According to hybrid DFT (HSE06), orthorhombic Co5Al6 in Immm, orthorhombic (uniaxially strained by -0.8% along [100]) has a calculated bandgap energy of 0.00 eV.
According to hybrid DFT (HSE06), Hg3STe2 in P1 has a calculated bandgap energy of 1.03 eV.
At the hybrid DFT (HSE06) level, orthorhombic Al5PAs3Sb in Imm2, orthorhombic (Imm2 ordered phase, 20% dissimilar pairs) shows a calculated bandgap energy of 1.70 eV.
Experiment gives unstrained SiC (8H, P63mc) a band gap of 2.86 eV (indirect, exciton gap). At the DFT (PBEsol) level, 8H-SiC in P63mc (+1.8% shear strain between [11-20] and [1-100]) shows a calculated bandgap energy of 1.50 eV.
At the DFT (r2SCAN) level, cubic Ta3VC4 in Pm-3m, cubic (uniaxially strained by -0.8% along [001]) shows a calculated bandgap energy of 0.00 eV.
According to GW (G0W0@r2SCAN), orthorhombic Ca2TiSe4 in Cmmm, orthorhombic has a calculated bandgap energy of 1.65 eV.
As measured, Al2O3 (phase not stated) has a band gap of 9.0 eV (bulk). According to GW (G0W0@r2SCAN), CaIrO3-type Al2O3 in Cmcm has a calculated bandgap energy of 7.47 eV.
At the DFT (r2SCAN) level, tetragonal Ce2Ir3PdSi4 in P-4m2, tetragonal (under 10 GPa pressure) shows a calculated bandgap energy of 0.00 eV.